r²SCAN run on Ag3AsSe3 (C2/c, No. 15) finished: shortest As–Se distance = 2.41 angstrom, shortest Ag–Se distance = 2.58 angstrom
r²SCAN+rVV10 run on Ba3GeN (C2/m) finished: ratio of bulk modulus to shear modulus = 3.24, longitudinal acoustic velocity = 2.72 km s⁻¹, speed of sound (transverse waves) = 1.27 km s⁻¹, Debye sound velocity v_D = 1.43 km s⁻¹, characteristic Debye temperature Θ = 133 K, minimum lattice contribution to the thermal conductivity = 0.28 W/(m·K)